Formula	Symmetry	System	Functional	Remark	Result
the gas-phase reaction Pt(CH2CHCH2)2 → Pt + CH2CHCH2CH2CHCH2	-	-	RPBE//PBE0-D3(BJ)	the same calculation in ωB97M-V missed its lab check on main-group barriers; the saddle lies below the separated products; the products need a change of spin	single-step activation enthalpy at 298 K 199.5 kJ mol⁻¹
AlEt3 adsorbed on bare amorphous InGaZnO4	-	coverage 0.86 per nm², reacted: split into AlC4H10 (on O) and C2H5 (on Ga), 1 Al-C bond opened	HSE06-D3//r2SCAN+rVV10	not checked against measurements; one small patch, and a learned potential made the glass; counts from the monomer, though the vapour can be largely dimers; other products may be lower	reaction energy for chemisorption from the gas, with reaction at the surface (negative = exothermic) -4.34 eV
sapphire (aluminum(III) oxide)	-	complex of H in an interstitial position and H in an interstitial position, charge 0, Ci symmetry, local vibrational mode: the 5th highest of 5, mainly a rattling of the whole H2 molecule	DFT-r2SCAN	-	E_kin(atom)/E_kin(mode) for the other of the two H atoms in the defect 0.46; proportion of the vibrational mode's kinetic energy carried by one atom of the defect's hydrogen pair 0.46; inclination to the c axis of the motion of the other atom of the defect's hydrogen pair 77 deg
chlorinated (1̄11) facet of m-HfO₂ carrying 9.2 Cl per square nanometre	-	reaction Hf* + 4 Cl* + 2 pyridine(g) → Hf vacancy + HfCl4(py)2(g) (py = pyridine) at a top Hf atom (originally bonded to 4 O and 3 Cl), cell area 1.31 nm²	RPBE//r2SCAN+rVV10	not checked against measurements; includes the strain of a crowded layer; may include a rearrangement of the surface	net reaction energy per atom removed -3.30 eV
CHCHCHCHC(ads) → CCHCHCHC(ads) + H(ads) on the Ru(101̄5) surface	-	-	rev-vdW-DF2	-	d(C–H) at the transition state for the bond being cleaved 1.50 Å; magnitude of the imaginary frequency at the transition state in the rigid-slab approximation 694 cm-1; net Bader charge of the adsorbate at the transition state -1.17 e
BF(OH) + OH dissociation channel of the isolated BF(OH)₂ molecule	-	-	PBE0-D3(BJ)//ωB97X-D3(BJ)	not checked against measurements	D_0 6.16 eV
Zr4Al3	P6/mmm	interstitial C	LAK + defect scattering theory	not checked against measurements	direction-averaged residual resistivity per atomic percent in the dilute limit 57.9 μΩ cm per at.%
non-crystalline In–Ga–Zn oxide with [In]:[Ga]:[Zn] = 5:1:6	-	O atom (bonded to 1 In and 3 Zn; to 1 In and 2 Zn without the defect; 3.98 Å from the defect) at interstitial H (charge -1; as a hydroxyl; nearest metals Zn at 2.4 Å, Zn at 2.5 Å, In at 2.5 Å, Zn at 2.5 Å and In at 2.9 Å)	DFT-r2SCAN	such values missed their lab check; a learned potential made the glass; metals trap two of the electrons, and in HSE06 such forms are almost never as stable as charge +1; includes a lasting rearrangement of the glass	C_Q(¹⁷O) 4.74 MHz; EFG tensor asymmetry 0.57
α-cristobalite SiO₂(101) surface with 4.9 single silanols/nm²	-	etch step (*O)2SiF2 + H2O(g) + H2O(g) → (*O)SiF2(OH) + *OH + H2O(g) (H2O breaking the Si-O back bond, with a second H2O as the proton's relay; once the site has reacted with 1 HF), in-plane cell area of 1.63 nm²	r2SCAN+rVV10	the saddle covers only a later part of the step; the saddle covers only part of the step	Si-O distance at the transition state (a bond that the reaction forms) 1.66 Å; O-H distance at the transition state (a bond that the reaction forms, shorter of two) 0.98 Å; O-H distance at the transition state (a bond that the reaction forms, longer of two) 1.21 Å; O-H distance at the transition state (a bond that the reaction breaks, shorter of two) 1.21 Å; O-H distance at the transition state (a bond that the reaction breaks, longer of two) 1.80 Å; scissile Si–O bond length in the transition structure 1.87 Å
In single atom on pristine 1H-phase MoS₂ monolayer, free-standing	-	-	RPBE on r2SCAN+rVV10 geometries	not checked against measurements	energy barrier for passing through the monolayer from the landing site 7.27 eV
single tungsten solute atom on a substitutional site 1.4 Å below the (100) surface of molybdenum	-	-	RPBE on rescaled rev-vdW-DF2 geometries	the same calculation in rev-vdW-DF2 missed its lab check on pure metals	substitution energy of W for Mo relative to bulk W and bulk Mo 0.03 eV; segregation energy E_seg with respect to the same type of site at a depth of 4.6 Å (negative if this site is favoured) 0.01 eV
diamond cubic elemental silicon	-	H in an interstitial position, charge 0, spin 1/2, about D3d symmetry, nucleus: Si with 1 H at 1.62 Å and 3 Si at 2.32 Å, with the most spin, mean of 2 alike	DD-PBE0 on HSE06 geometries	this charge is never the stable one; probably depends on the cell's size	site spin magnetisation (Voronoi-cell integration) 0.141 electrons